Computed values

crystal, system, functional, remark, result
interstitial N at the coincidence interface of Al-terminated θ-CuAl2(001) with two sheets of graphene, "a single solute atom per 1.08 nm², 3:20 in-plane cell ratio, misoriented by 15°, graphene strained 3.5%/-0.4%", rev-vdW-DF2, "the same calculation in r2SCAN missed its lab check; an idealized interface, with no sites tried inside the graphene", Rice-Wang cohesion enhancement per segregant atom on the graphene fracture face (negative values indicate embrittlement) 5.11 eV
C at the coincidence interface of Ir(111) with Ti-terminated TiN(111), "one solute atom per 1.02 nm², matched at 16:13 surface cells, rotated by 13.9°, TiN strained by 0.8% and 0.8%", RPBE, "the same calculation in r2SCAN missed its lab check; an idealized interface, with no sites tried inside the TiN; the conductor would break within itself first", "effect of solute on work of separation, per solute atom, Rice-Wang (positive = cohesion-enhancing, negative = embrittling), Ir-side fracture surface carrying the solute -0.19 eV"
nitrogen at the Σ5 (001) twist grain boundary in face-centered cubic rhodium, one segregated atom for every 0.72 nm² of boundary, RPBE, only its sign in r2SCAN was checked against measurements, "Rice-Wang strengthening energy per solute atom (positive = strengthening, negative = embrittling), solute in its most stable site on either fracture surface -1.45 eV"
Ta substituting for Al at the Σ3 (112)[1-10] symmetric tilt grain boundary in CsCl-type RuAl, one solute atom per 0.87 nm², DFT-PBEsol, not checked against measurements, "ΔW_sep per solute atom (Rice-Wang), as-cleaved solute site, negative for embrittlement 0.81 eV"
Nb solute at the Σ11 (113)/[1-10] symmetrical tilt grain boundary of bcc Mo, one segregated atom for every 0.99 nm² of boundary, DFT (r2SCAN), only its sign was checked against measurements, "ΔW_sep per solute atom (Rice-Wang), as-cleaved solute site, negative for embrittlement 0.48 eV; ΔW_sep (solute at its as-cleaved surface site) 0.08 J m-2"
"H in fcc Al at the Σ = 11 symmetric tilt boundary, GB plane (113), rotation axis [1-10]", one segregated atom for every 0.93 nm² of boundary, DFT-PBEsol, only its sign in r2SCAN was checked against measurements, "ΔW_sep per solute atom (Rice-Wang), as-cleaved solute site, negative for embrittlement -0.40 eV"
sigma-5 (310)[001] symmetric tilt grain boundary in fcc Ag with Ga impurity, one segregated atom for every 1.07 nm² of boundary, DFT-PBEsol, only its sign in r2SCAN was checked against measurements, "Rice-Wang strengthening energy per solute atom (positive = strengthening, negative = embrittling), solute in its most stable site on either fracture surface 0.07 eV"
W at the Σ7 (0001) twist grain boundary in hcp Ru, one solute atom per 1.33 nm², RPBE, only its sign in r2SCAN was checked against measurements, "Rice-Wang strengthening energy per solute atom (positive = strengthening, negative = embrittling), solute in its most stable site on either fracture surface -0.22 eV"
interstitial B at the Al3Sc(111)/Ru(0001) coincidence interface, "area per solute 0.87 nm², surface cell ratio 3:13, relative rotation 16.1°, residual Ru strain 2.7% / 2.7%", RPBE, "the same calculation in r2SCAN missed its lab check; an idealized interface, with no sites tried inside the Ru; the conductor would break within itself first", "ΔW_sep per solute atom (Rice-Wang), solute on the Al3Sc fracture surface, negative for embrittlement 0.53 eV"
Si substituting for Al at the coincidence interface of NiAl(110) with Si-terminated 3C-SiC(111), "1.16 nm² of interface per solute atom, surface cell ratio 10:14, relative rotation 10.9°, residual SiC strain 1.4% / -0.6%", DFT-PBEsol, "the same calculation in r2SCAN missed its lab check; an idealized interface, with no sites tried inside the SiC", "ΔW_sep per solute atom (Rice-Wang), solute on the NiAl fracture surface, negative for embrittlement 0.22 eV"
S replacing Sc at the coincidence heterointerface of Al3Sc(111) and the Ta-terminated (0001) face of WC-prototype TaN, "0.87 nm² of interface per solute atom, surface cell ratio 1:4, relative rotation 0°, residual TaN strain -1.6% / -1.6%", RPBE, "the same calculation in r2SCAN missed its lab check; an idealized interface, with no sites tried inside the TaN; the conductor would break within itself first", "ΔW_sep per solute atom (Rice-Wang), solute on the Al3Sc fracture surface, negative for embrittlement -0.54 eV"
interstitial N at the Σ9 (221)[1-10] symmetric tilt grain boundary in CsCl-type NiAl, one solute atom per 0.74 nm², DFT (r2SCAN), not checked against measurements; may not be fully relaxed; the cut leaves faces that lie above the crystal's plain ones, "ΔW_sep per solute atom (Rice-Wang), as-cleaved solute site, negative for embrittlement -0.22 eV; ΔW_sep (solute at its as-cleaved surface site) -0.05 J m-2; interstitial free-surface segregation energy relative to bulk NiAl, solute left where the cleavage places it (negative when bound) -1.58 eV"
B at the Ir(111)/TaN(0001) coincidence interface with Ta-terminated WC-type TaN, "1.02 nm² of interface per solute atom, surface cell ratio 16:13, relative rotation 13.9°, residual TaN strain 2.7% / 2.7%", DFT (r2SCAN), "this method missed its lab check; an idealized interface, with no sites tried inside the TaN; the host has moments that may be an artifact; the conductor would break within itself first", "effect of solute on work of separation, per solute atom, Rice-Wang (positive = cohesion-enhancing, negative = embrittling), Ir-side fracture surface carrying the solute -0.36 eV; change in work of separation per unit area (solute on the Ir fracture surface) -0.06 J m-2"
Ru substituting for Co at the coincidence interface of Si-terminated CoSi2(111) with β-Si3N4(0001), "0.49 nm² of interface per solute atom, surface cell ratio 4:1, relative rotation 0°, residual Si3N4 strain -1.2% / -1.2%", DFT-PBEsol, "the same calculation in r2SCAN missed its lab check; an idealized interface, with no sites tried inside the Si3N4; the fracture surfaces are metastable", "ΔW_sep per solute atom (Rice-Wang), solute on the CoSi2 fracture surface, negative for embrittlement 0.47 eV"
Zn substituting for Cu at the (101)[010] symmetric tilt grain boundary in θ-CuAl2, one solute atom per 0.92 nm², DFT (r2SCAN), not checked against measurements; a lower structure of the clean boundary exists, "Rice-Wang strengthening energy per solute atom (positive = strengthening, negative = embrittling), solute in its most stable site on either fracture surface -0.49 eV; ΔW_sep per unit area with the solute on its preferred fracture surface, at the most stable site -0.09 J m-2; E_seg^FS (substitutional in bulk CuAl2 → lowest-energy site on either fracture surface, negative = bound) -0.51 eV"
"Si at the Ru/TiN coincidence phase boundary, (0001) plane of Ru against the Ti-terminated (111) plane of TiN", "1.01 nm² of interface per solute atom, surface cell ratio 16:13, relative rotation 13.9°, residual TiN strain 0.3% / 0.3%", DFT (r2SCAN), "this method missed its lab check; an idealized interface, with no sites tried inside the TiN; the conductor would break within itself first", "effect of solute on work of separation, per solute atom, Rice-Wang (positive = cohesion-enhancing, negative = embrittling), Ru-side fracture surface carrying the solute -0.55 eV; change in work of separation per unit area (solute on the Ru fracture surface) -0.09 J m-2"
Sb substituting for Si at the Σ3 (112)[1-10] symmetric tilt grain boundary in fluorite CoSi2, one solute atom per 1.04 nm², DFT-PBEsol, not checked against measurements; the fracture surfaces are metastable, "ΔW_sep per solute atom (Rice-Wang), as-cleaved solute site, negative for embrittlement -1.38 eV"
Si substituting for Al at the Σ3 (111)[1-10] symmetric tilt grain boundary in CsCl-type IrAl, one solute atom per 0.62 nm², RPBE, not checked against measurements; the fracture surfaces are metastable, "Rice-Wang strengthening energy per solute atom (positive = strengthening, negative = embrittling), solute in its most stable site on either fracture surface -0.60 eV"
H at the coincidence-site interface formed by joining Rh(111) to Ti(0001), "area per solute 1.00 nm², surface cell ratio 16:13, relative rotation 13.9°, residual Ti strain 1.6% / 1.6%", DFT (r2SCAN), "this method missed its lab check; an idealized interface, with no sites tried inside the Ti; the conductor would break within itself first", "effect of solute on work of separation, per solute atom, Rice-Wang (positive = cohesion-enhancing, negative = embrittling), Ti-side fracture surface carrying the solute -0.42 eV; change in work of separation per unit area (solute on the Ti fracture surface) -0.07 J m-2"
Cu segregated to the coincidence interface between Ru(0001) and Ta-terminated TaN(0001) in the WC structure, "1.01 nm² of interface per solute atom, surface cell ratio 16:13, relative rotation 13.9°, residual TaN strain 2.2% / 2.2%", DFT (r2SCAN), "this method missed its lab check; an idealized interface, with no sites tried inside the TaN; the host has moments that may be an artifact; the conductor would break within itself first", "effect of solute on work of separation, per solute atom, Rice-Wang (positive = cohesion-enhancing, negative = embrittling), Ru-side fracture surface carrying the solute -0.11 eV; change in work of separation per unit area (solute on the Ru fracture surface) -0.02 J m-2"
oxygen at the Σ5 (210)[001] symmetric tilt grain boundary in bcc tungsten, one segregated atom for every 0.90 nm² of boundary, DFT-PBEsol, only its sign in r2SCAN was checked against measurements, "ΔW_sep per solute atom (Rice-Wang), as-cleaved solute site, negative for embrittlement -1.97 eV"
W at the coincidence-site interface formed by joining Mo(110) to Ru(0001), "area per solute 1.05 nm², surface cell ratio 15:16, relative rotation 24.7°, residual Ru strain 3% / 0.9%", DFT-PBEsol, "the same calculation in r2SCAN missed its lab check; an idealized interface, with no sites tried inside the Ru", "effect of solute on work of separation, per solute atom, Rice-Wang (positive = cohesion-enhancing, negative = embrittling), Ru-side fracture surface carrying the solute 1.54 eV"
Ir (fcc) sigma-3 (111)[1-10] symmetric tilt grain boundary containing S, one segregated atom for every 0.77 nm² of boundary, DFT-PBEsol, only its sign in r2SCAN was checked against measurements, "ΔW_sep per solute atom (Rice-Wang), as-cleaved solute site, negative for embrittlement -2.70 eV"
indium at the commensurate interface between Cu(111) and the Ta-terminated (0001) surface of trigonal Ta2N, "0.72 nm² of interface per solute atom, surface cell ratio 13:9, relative rotation 13.9°, residual Ta2N strain -1.2% / -1.2%", DFT (r2SCAN), "this method missed its lab check; an idealized interface, with no sites tried inside the Ta2N; the conductor would break within itself first", "ΔW_sep per solute atom (Rice-Wang), solute on the Ta2N fracture surface, negative for embrittlement -0.81 eV; ΔW_sep/A, solute on the Ta2N fracture surface -0.18 J m-2"